First-principles data

Q: What does HSE06+BSE give for Li₂SiS₃ (Cc, no. 9)?
A: The refractive index at 589 nm with excitons is 2.271.

Task: estimate the r²SCAN+D4 result for BaHBrCl (Pm, no. 6).
Answer: lowest optical phonon at the zone centre (negative if imaginary) 47.60 cm⁻¹, mean electronic relative permittivity 3.011 and long-wavelength refractive index (mean over directions) 1.735

Q: What does DFT-PBEsol give for Y₂CuGe (Amm2, no. 38)?
A: The calculated band gap is 0.00 eV.

Task: estimate the DFT-PBEsol result for orthorhombic nickel monogermanide (Pnma, no. 62) (-1.5% uniaxial strain along [010]).
Answer: calculated band gap 0.00 eV